Calculated properties

1. BaAg2Te2 (I4/mmm): DFT-r2SCAN volumetric mass density 6.856 g cm⁻³, average distance from each atom to its closest neighbor 3.053 angstrom, cell parameter a 4.416 angstrom, cell length c 15.11 angstrom, average distance from the Te site to its 4 nearest neighbors 2.904 angstrom
2. BaO2Zn (Cmcm, no. 63), under biaxial strain of +1% in the (010) plane: DFT-PBEsol (remark: without LO-TO splitting) highest-frequency Γ mode without LO–TO splitting 622 cm-1
3. RbGaAsH (P3m1): DFT-PBEsol bulk modulus B 34 GPa
4. ZnIn6SiN8 (P-42m): DFT-PBEsol Hill-averaged shear modulus GH 61.02 GPa, Hill Young's modulus EH 160.9 GPa, C11 197.1 GPa, C12 123.6 GPa, C13 123.7 GPa, C33 194.6 GPa
5. Mg3BN3 (P4/mmm), +2% biaxial strain in the (001) plane: DFT-r2SCAN strain component in the direction normal to (001) -0.715 %
6. 3R-MoSe2: optPBE-vdW volume 21.7 Å3/atom
7. GeS2Se4Sn2 (P3m1, no. 156), keeping the NbSn2S2Se4 lattice: DFT-HSE06 computed Eg (direct) 1.106 eV
8. Al2B2Ga2P3Sb3 (C2, no. 5): DFT-PBEsol E_f 0.00 eV atom⁻¹